Computed values

At the DFT-LDA level, the Ruddlesden–Popper (RP) compound Sr$_3$Hf$_2$O$_7$ (stress-free, space group Cmc21, the ideal Ruddlesden-Popper cell's axes a ≤ b, single domain at 0 K and fixed strain) (remark: not checked against measurements) shows a static dielectric tensor component ε$_{aa}$ of 26.3, a total (electronic + ionic) dielectric constant along b of 26.3 and a static permittivity parallel to the c axis of 17.0. At the r2SCAN+rVV10 with PBEsol's Born charges and ε∞ level, perovskite SmScO3 (stress-free, space group Pnma, pseudocubic axes a ≤ b ≤ c, single domain at 0 K and fixed strain) shows a static dielectric tensor component ε$_{aa}$ of 24.8, a total (electronic + ionic) dielectric constant along b of 23.6 and a static permittivity parallel to the c axis of 23.6. At the r2SCAN+rVV10 with its own Born charges and ε∞ level, SrTiO$_3$ in its perovskite form (stress-free, space group Cc, pseudocubic axes a ≤ b ≤ c, single domain at 0 K and fixed strain) (remark: this method missed its lab check; functionals disagree on whether it's polar; the soft mode is very sensitive to the pseudopotentials; the cell is polar, so this may be a frozen ferroelectric's response; its symmetry isn't settled; omits the quantum motion that keeps real SrTiO3 non-polar) shows a static dielectric tensor component ε$_{aa}$ of 435, a total (electronic + ionic) dielectric constant along b of 720 and a static permittivity parallel to the c axis of 720. According to DFT-LDA, the Ruddlesden–Popper (RP) compound Sr$_2$ZrO$_4$ (stress-free, space group P42/ncm, the ideal Ruddlesden-Popper cell's axes a ≤ b, single domain at 0 K and fixed strain) has a static dielectric tensor component ε$_{aa}$ of 25.2, a total (electronic + ionic) dielectric constant along b of 25.2 and a static permittivity parallel to the c axis of 14.6. According to r2SCAN+rVV10 with PBEsol's Born charges and ε∞, BaZrO$_3$ in its perovskite form (stress-free, space group I4/mcm, pseudocubic axes a ≤ b ≤ c, single domain at 0 K and fixed strain) (remark: its symmetry isn't settled) has a static dielectric tensor component ε$_{aa}$ of 48.6, a total (electronic + ionic) dielectric constant along b of 48.9 and a static permittivity parallel to the c axis of 48.2. At the DFT (PBEsol) level, GdScO$_3$ in its perovskite form (stress-free, space group Pnma, pseudocubic axes a ≤ b ≤ c, single domain at 0 K and fixed strain) shows a static dielectric tensor component ε$_{aa}$ of 24.2, a total (electronic + ionic) dielectric constant along b of 24.2 and a static permittivity parallel to the c axis of 28.4. At the DFT (PBEsol) level, the Ruddlesden–Popper (RP) compound Ba$_2$TiO$_4$ (stress-free, space group Cmcm, the ideal Ruddlesden-Popper cell's axes a ≤ b, single domain at 0 K and fixed strain) (remark: the same calculation in r2SCAN+rVV10 missed its lab check; functionals disagree over twofold along one direction; functionals give different space groups) shows a static dielectric tensor component ε$_{aa}$ of 138, a total (electronic + ionic) dielectric constant along b of 138 and a static permittivity parallel to the c axis of 21.0. According to r2SCAN+rVV10 with its own Born charges and ε∞, (In, Sb) co-doped anatase TiO$_2$ (1 In_Ti + 1 Sb_Ti in 8 f.u.) (lowest arrangement found, stress-free, space group P1, the ideal anatase cell's axes a ≤ b, single domain at 0 K and fixed strain) (remark: this method missed its lab check; the cell is polar, so this may be a frozen ferroelectric's response) has a static dielectric tensor component ε$_{aa}$ of 54.0, a total (electronic + ionic) dielectric constant along b of 58.2 and a static permittivity parallel to the c axis of 20.7.